Simulation summary

Crystal  Functional  Remark  Result
Si0.176C0.824:H glass (26 at.% H, ρ = 2.072 g/cm³)  r2SCAN+rVV10  a learned potential made the glass  constant-volume specific heat (harmonic approximation, 500 K) 1.33 J/(g K); constant-volume specific heat (harmonic approximation, 600 K) 1.49 J/(g K)
indium germanium silicon oxide glass (Ge/(In+Ge+Si) = 0.3, Si/(In+Ge+Si) = 0.2)  r2SCAN+rVV10  a learned potential made the glass  constant-volume specific heat (harmonic approximation, 500 K) 0.526 J/(g K); constant-volume specific heat (harmonic approximation, 600 K) 0.547 J/(g K)
silicon boron oxide glass (Si0.77B0.23O1.885)  r2SCAN+rVV10  a learned potential made the glass  constant-volume specific heat (harmonic approximation, 500 K) 1.01 J/(g K); constant-volume specific heat (harmonic approximation, 600 K) 1.08 J/(g K)
tantalum barium oxide glass (Ba/(Ta+Ba) = 0.33)  r2SCAN+rVV10  a learned potential made the glass  constant-volume specific heat (harmonic approximation, 100 K) 0.143 J/(g K); constant-volume specific heat (harmonic approximation, 150 K) 0.196 J/(g K); constant-volume specific heat (harmonic approximation, 200 K) 0.236 J/(g K); constant-volume specific heat (harmonic approximation, 250 K) 0.266 J/(g K); constant-volume specific heat (harmonic approximation, 300 K) 0.289 J/(g K); constant-volume specific heat (harmonic approximation, 400 K) 0.319 J/(g K)
amorphous Zr66Si15Al10Ti9 oxide  r2SCAN+rVV10  a learned potential made the glass  constant-volume specific heat (harmonic approximation, 100 K) 0.189 J/(g K); constant-volume specific heat (harmonic approximation, 150 K) 0.302 J/(g K); constant-volume specific heat (harmonic approximation, 200 K) 0.393 J/(g K); constant-volume specific heat (harmonic approximation, 250 K) 0.462 J/(g K); constant-volume specific heat (harmonic approximation, 300 K) 0.514 J/(g K); constant-volume specific heat (harmonic approximation, 400 K) 0.582 J/(g K)
Ca7Zr2Mg glass  r2SCAN  a learned potential made the glass; the alloy has partly unmixed  constant-volume specific heat (harmonic approximation, 500 K) 0.505 J/(g K); constant-volume specific heat (harmonic approximation, 600 K) 0.507 J/(g K)
tantalum yttrium zirconium oxide glass (Y/(Ta+Y+Zr) = 0.34, Zr/(Ta+Y+Zr) = 0.08)  r2SCAN+rVV10  a learned potential made the glass  constant-volume specific heat (harmonic approximation, 100 K) 0.142 J/(g K); constant-volume specific heat (harmonic approximation, 150 K) 0.210 J/(g K); constant-volume specific heat (harmonic approximation, 200 K) 0.263 J/(g K); constant-volume specific heat (harmonic approximation, 250 K) 0.303 J/(g K); constant-volume specific heat (harmonic approximation, 300 K) 0.332 J/(g K); constant-volume specific heat (harmonic approximation, 400 K) 0.370 J/(g K)
hafnium aluminum silicon oxide glass (Al/(Hf+Al+Si) = 0.17, Si/(Hf+Al+Si) = 0.09)  r2SCAN+rVV10  a learned potential made the glass  constant-volume specific heat (harmonic approximation, 100 K) 0.123 J/(g K); constant-volume specific heat (harmonic approximation, 150 K) 0.187 J/(g K); constant-volume specific heat (harmonic approximation, 200 K) 0.239 J/(g K); constant-volume specific heat (harmonic approximation, 250 K) 0.279 J/(g K); constant-volume specific heat (harmonic approximation, 300 K) 0.310 J/(g K); constant-volume specific heat (harmonic approximation, 400 K) 0.350 J/(g K)
amorphous Co45Fe29P17B9  r2SCAN  a learned potential made the glass  constant-volume specific heat (harmonic approximation, 100 K) 0.235 J/(g K); constant-volume specific heat (harmonic approximation, 150 K) 0.332 J/(g K); constant-volume specific heat (harmonic approximation, 200 K) 0.389 J/(g K); constant-volume specific heat (harmonic approximation, 250 K) 0.424 J/(g K); constant-volume specific heat (harmonic approximation, 300 K) 0.447 J/(g K); constant-volume specific heat (harmonic approximation, 400 K) 0.472 J/(g K)
Mo-B-Co-W glass (40 at.% B, 10 at.% Co and 6 at.% W, balance Mo)  r2SCAN  a learned potential made the glass  constant-volume specific heat (harmonic approximation, 500 K) 0.359 J/(g K); constant-volume specific heat (harmonic approximation, 600 K) 0.368 J/(g K)
Se-Ge-Ga glass (28 at.% Ge and 17 at.% Ga, balance Se)  r2SCAN+rVV10  a learned potential made the glass  constant-volume specific heat (harmonic approximation, 100 K) 0.227 J/(g K); constant-volume specific heat (harmonic approximation, 150 K) 0.273 J/(g K); constant-volume specific heat (harmonic approximation, 200 K) 0.295 J/(g K); constant-volume specific heat (harmonic approximation, 250 K) 0.307 J/(g K); constant-volume specific heat (harmonic approximation, 300 K) 0.313 J/(g K); constant-volume specific heat (harmonic approximation, 400 K) 0.320 J/(g K)
Fe-B-Si glass (16 at.% B and 10 at.% Si, balance Fe)  r2SCAN  a learned potential made the glass  constant-volume specific heat (harmonic approximation, 500 K) 0.513 J/(g K); constant-volume specific heat (harmonic approximation, 600 K) 0.522 J/(g K)
silicon lanthanum zirconium phosphorus oxide glass (La/(Si+La+Zr+P) = 0.13, Zr/(Si+La+Zr+P) = 0.1, P/(Si+La+Zr+P) = 0.07)  r2SCAN+rVV10  a learned potential made the glass  constant-volume specific heat (harmonic approximation, 500 K) 0.741 J/(g K); constant-volume specific heat (harmonic approximation, 600 K) 0.784 J/(g K)
amorphous C at 3.464 g/cm³  r2SCAN+rVV10  a learned potential made the glass; the glass is under strong stress  constant-volume specific heat (harmonic approximation, 500 K) 1.15 J/(g K); constant-volume specific heat (harmonic approximation, 600 K) 1.35 J/(g K)
Fe-Co-P glass (38 at.% Co and 21 at.% P, balance Fe)  r2SCAN  a learned potential made the glass  constant-volume specific heat (harmonic approximation, 500 K) 0.464 J/(g K); constant-volume specific heat (harmonic approximation, 600 K) 0.470 J/(g K)
Ti-Te-O glass (cation ratio Ti:Te = 13:87)  r2SCAN+rVV10  a learned potential made the glass  constant-volume specific heat (harmonic approximation, 100 K) 0.188 J/(g K); constant-volume specific heat (harmonic approximation, 150 K) 0.263 J/(g K); constant-volume specific heat (harmonic approximation, 200 K) 0.319 J/(g K); constant-volume specific heat (harmonic approximation, 250 K) 0.361 J/(g K); constant-volume specific heat (harmonic approximation, 300 K) 0.391 J/(g K); constant-volume specific heat (harmonic approximation, 400 K) 0.430 J/(g K)